Computed values

Formula & System & Method & Remark & Smallest bonded Ru–Al distance [Å] & Longest Ru-Al bond distance [Å] & Minimum bond distance r$_{min}$(Ru–Ru) [Å] & max. Ru-Ru bond distance [Å] & d(Ru–Cl_ads) [Å] \\
\hline
clean (110)-oriented RuAl surface & surface Ru atom (bonded to 6 Al and 4 Ru, and to Cl of the adsorbate; 0.1 Å above the adsorbate-free surface's top heavy atom; one of 2 alike) beside intact adsorbed SiHCl3, at a coverage of 1.00/nm² & r2SCAN+rVV10 & at best metastable, as a reacted form is lower & 2.57 & 2.63 & 2.96 & 3.05 & 2.59 \\